| Formula | Case | Theory | Shortest magnesium bond at the most stable domain-wall position [Å] | Mg Bader charge at the energetically favored wall site [e] | Minimum Mg bond length in the lower-energy domain [Å] | Bader charge on Mg in the energetically favoured domain [e] |
|---|---|---|---|---|---|---|
| Mg(Hf) substitutional point defect at the 180° domain wall with (100) wall plane in FE orthorhombic Pca2_1 Hf₀.₅Zr₀.₅O₂ | reversed-tetragonal wall with registered polar layers, cation planes ordered alternately along c, Q = -2, defect located at (0, 0, 0) in the non-polar parent's cell, one defect per 51 Å² of domain wall | r2SCAN+rVV10 | 2.03 | 1.77 | 2.05 | 1.78 |